First-principles data

Formula	Symmetry	System	Method	Remark	A$_{iso}$(³¹P) [MHz]	³¹P dipolar HFC A$_{dip}$ (A∥ = A$_{iso}$ + 2A_dip) [MHz]
β-trisilicon tetranitride	P6$_3$/m, hexagonal	Hf–P defect pair (Hf$_\text{Si}$–P$_\text{Si}$), charge 0, spin 1/2, about C1 symmetry, nucleus: P with 4 N at 1.57 to 1.67 Å, part of the defect, 3.07 Å from the atom with the most spin	DFT-HSE06	this charge is never the stable one; the isotropic part lacks core polarization	280	11.8
zincblende indium monophosphide	-	Si–vacancy defect pair (Si$_\text{In}$–V$_\text{In}$), charge -1, spin 1/2, about C1 symmetry, nucleus: P with 4 In at 2.56 to 2.57 Å, 4.09 Å from the atom with the most spin	PBEsol on HSE06 geometries	the isotropic part lacks core polarization; in a test radical the isotropic part was over 25% off the all-electron value	29.0	17.3
zinc-blende GaP	F-43m	Si on Ga's site next to a vacancy of Ga, charge +1, spin 3/2, about Cs symmetry, nucleus: P with 1 Si at 2.26 Å and 2 Ga at 2.40 Å, 3.87 Å from the atom with the most spin	PBEsol on HSE06 geometries	the ground state is unsure; not a gapped ground state in this method; the isotropic part lacks core polarization; in a test radical the isotropic part was over 25% off the all-electron value	135	23.3
α-quartz germanium(IV) oxide	P3$_1$21, trigonal	Al–P defect pair (Al$_\text{Ge}$–P$_\text{Ge}$), charge +1, spin 1/2, about C1 symmetry, nucleus: P with 4 O at 1.52 to 1.55 Å, part of the defect, 4.12 Å from the atom with the most spin	DD-PBE0 on HSE06 geometries	HSE06, which gave the structure, may spread the hole too far; the isotropic part lacks core polarization	-0.52	0.41
HfSiO4	I41/amd	La on Hf's site next to P on Si's site, charge +1, spin 1/2, about C2v symmetry, nucleus: P with 4 O at 1.53 to 1.54 Å, part of the defect, 5.31 Å from the atom with the most spin	DD-PBE0 on HSE06 geometries	the isotropic part lacks core polarization	-0.13	-0.19
4H-carborundum	P6$_3$mc, hexagonal	Cl–P defect pair (Cl$_\text{C}$–P$_\text{Si}$), 4H polytype, charge +1, spin 1/2, on the hexagonal site of C and the hexagonal site of Si, about Cs symmetry, nucleus: P with 3 C at 1.81 Å and 3 Si at 2.47 Å, part of the defect, 4.25 Å from the atom with the most spin	DFT-HSE06	rough, as it's sensitive to the k-mesh; the isotropic part lacks core polarization	6.66	0.15